## HfZr4 in P-6m2, neutral Zr-on-Hf antisite, 40-atom cell, Hf-rich
GGA-PBEsol results
defect formation enthalpy ΔHf: 0.02 eV

## Pt3Au2Ag in Amm2, (010) surface, 6.9 Å film
BLYP results
remark: doubtful: it includes the strain energy of another functional's geometry
surface energy: 0.91 J/m2

## NaZnSb in No. 129
GGA-PBEsol results
electronic density of states near the Fermi level (within about 0.2 eV): 0.109 states/eV per atom

## HfZrCN(11-20) in No. 156, film thickness 9.6 Å
optB88-vdW results
electronic density of states near the Fermi level (within about 0.2 eV): 0.437 states/eV per atom

## MgCdZn4O6 in No. 8, neutral antisite Mg on the Zn sublattice (Mg(Zn)) (site 3 of 4), 24-atom supercell, elemental reference states
SevenNet-l3i5 (machine-learned potential) results
defect formation enthalpy ΔHf: -2.39 eV

## ordered HfS0.75Se1.25, 2D form
GGA-PBE results
ionization potential (IP): 5.71 eV

## MnBi(11-20) in No. 194, film thickness 4.3 Å
LDA results
remark: doubtful: it includes the strain energy of another functional's geometry
surface energy: 0.80 J/m2

## TaW2N3 in No. 187, neutral W vacancy defect (Vac(W)), 24-atom supercell, elemental reference states
PET-MAD-S 1.6 (machine-learned potential) results
defect formation enthalpy ΔHf: -2.54 eV

## YP2 in No. 62
r²SCAN results
volume: 19.0 A^3/atom

## ordered Cs0.5Rb0.5O(100) in No. 44, film thickness 6.3 Å
HSE06@PBE results
theoretical minimum vertical band gap: 2.149 eV

## Ag2CuIn in I-4m2
GGA-PBEsol results
lattice parameter a: 4.048 angstrom
lattice constant c: 8.008 angstrom
theoretical density: 9.975 g/cc
average nearest-neighbor distance: 2.847 angstrom
shortest interatomic distance: 2.847 angstrom

## TaW2MoN4 in P-3m1, V substituting for Ta, 1 in 4
rVV10 results
electronic density of states near the Fermi level (within about 0.4 eV): 0.443 states/eV per atom

## Ni(111) in No. 225, film thickness 18.0 Å
GGA-PBEsol results
average nearest-neighbor distance: 2.438 angstrom
film thickness measured between the outermost atomic centers: 15.93 angstrom
shortest interatomic distance: 2.427 angstrom

## SiO2(010) in No. 33, film thickness 10.6 Å
HSE results
EA: 3.74 eV
expt.: SiO2 (amorphous): electron affinity 0.9 eV (298 K)

## ordered Ga0.5Al0.5Sb in No. 156
GGA-PBEsol results
lattice parameter a: 4.341 angstrom
lattice constant c: 21.21 angstrom

## LiZnPS4 in No. 82, neutral antisite Zn on the P sublattice (Zn(P)), 35-atom supercell, elemental reference states
MACE-MPA-0 (machine-learned potential) results
defect formation enthalpy ΔHf: 2.51 eV

## W2Se3Te in P-3m1, I substituting for Se (site 1 of 3), 1 in 18
GGA-PBE results
remark: doubtful: the moment doesn't fit the electron count, so bands are partly filled on this k-mesh
theoretical energy of the lowest unoccupied state relative to the highest occupied state: 0.000 eV

## BiTeI in No. 156, 2D form, number of layers: 1
PBE+D3(BJ) results
remark: doubtful
ionization potential (IP): 5.53 eV

## PdAu(11-20) in No. 166, film thickness 8.6 Å
GGA-PBE results
average nearest-neighbor distance: 2.791 angstrom
film thickness measured between the outermost atomic centers: 7.117 angstrom
shortest interatomic distance: 2.753 angstrom

## HfSiO4(010) in No. 65, film thickness 9.8 Å
r²SCAN results
surface energy: 1.63 J/m2

## AlTaO4 in Cmmm, W substituting for Ta, 1 in 4
GGA-PBEsol results
remark: doubtful
largest on-site spin moment: 0.528 μB

## NbP(110) in No. 109, film thickness 5.9 Å
r²SCAN results
average nearest-neighbor distance: 2.459 angstrom
film thickness measured between the outermost atomic centers: 4.830 angstrom
shortest interatomic distance: 2.369 angstrom

## WMoTe4 in Pmmn, sheet, 2 layers
GGA-PBE results
theoretical minimum vertical band gap: 0.974 eV

## Al2CTe(11-20) in No. 160, film thickness 5.4 Å
GGA-PBEsol results
remark: doubtful: the gap is so narrow that the bands may be crossed or inverted
theoretical minimum vertical band gap: 0.158 eV

## Sc5Al2N7 in No. 166, O replacing N (O(N)) (site 3 of 4), 14.3% O substitution
GGA-PBE results
lattice parameter a: 3.107 angstrom
lattice constant c: 53.49 angstrom
mean dopant–neighbour distance over the 6 closest atoms: 2.263 angstrom
relative change in volume per atom: 0.174 %

## MoSeTe in P63mc
rev-vdW-DF2 results
enthalpy of formation: -0.45 eV/atom

## InSb in No. 156, Si replacing In (Si(In)), 1/18 substitution
GGA-PBE results
lattice parameter a: 4.686 angstrom
lattice constant c: 7.621 angstrom
mean dopant–neighbour distance over the 4 closest atoms: 2.682 angstrom
relative change in volume per atom: -0.945 %

## FeBr2, Cu replacing Fe (Cu(Fe)) in a sheet, 14.3% Cu substitution
GGA-PBEsol results
separation of the outermost nuclei along the surface normal: 3.021 angstrom
mean dopant–neighbour distance over the 6 closest atoms: 2.590 angstrom
relative change in area per atom: 0.981 %

## Mo2SeTe3 in P3m1, under +1.5% of biaxial strain in the (0001) plane
rev-vdW-DF2 results
lattice parameter a: 3.528 angstrom
lattice constant c: 13.69 angstrom

## AlBNSb in R3m
GGA-PBEsol results
electronic density of states near the Fermi level (within about 0.2 eV): 0.144 states/eV per atom
mean carrier speed at the Fermi energy: 5.372 10⁵ m/s

## HfVO4 in No. 31, Sb replacing vanadium (Sb(V)), 1/4 substitution
GGA-PBE results
energy of substitution: 3.05 eV

## MgFeF4(100) in No. 65, film thickness 6.7 Å
HSEsol results
net spin moment: 0.67 μB per atom